Calculated properties

PBEsol run on Pb2TiBaO6 in F-43m finished: volume = 14 Å³ per atom
HSE06@PBE run on HgNa4P2 in R-3m, uniaxial [0001] strain of -0.75% finished: theoretical band gap = 1.6 eV
PBEsol run on YTiBr6 in Fm-3m finished: density of states within about 0.2 eV of the Fermi level = 0.653 states/eV per atom, spin polarisation near the Fermi level = 99.90 %, largest spin moment on one atom = 0.838 μB
PBEsol run on Sn2In3Ni6Pd in P-3m1 finished: density of states within about 0.4 eV of the Fermi level = 0.533 states/eV per atom
r²SCAN run on Al4NP2As in P3m1 finished: volume = 18 Å³ per atom
Stillinger-Weber (force field) run on Cd4ZnS4Se in P1, uniaxial [010] strain of -0.5% finished: volume = 24 Å³ per atom
vdW-DF2 run on Ir3Mn in Cmcm finished: density of states within about 0.4 eV of the Fermi level = 1.006 states/eV per atom, largest spin moment on one atom = 1.764 μB
r²SCAN run on Pd2AuAgSn4 in P-3m1, +1.5% uniaxial strain along [0001], other dimensions held finished: density of states within about 0.2 eV of the Fermi level = 0.349 states/eV per atom, uniaxial stress, positive in tension = 1.972 GPa
r2SCAN+rVV10 run on C4H12Br4FeAs in F-43m finished: hole mass (harmonic mean over directions) = 1.304 m_e, largest spin moment on one atom = 3.861 μB
HSE06 run on GaMn6Ge in P4/mmm, under biaxial strain of -1% in the (100) plane (remark: doubtful) finished: volume = 16 Å³ per atom
optPBE-vdW run on Zn2Hg3S5 in R3m, under biaxial strain of +2% in the (11-20) plane finished: volume = 25 Å³ per atom
HSE06 run on ZnIn2GeO6 in R3, -2.4% uniaxial strain along [0001] finished: volume = 11 Å³ per atom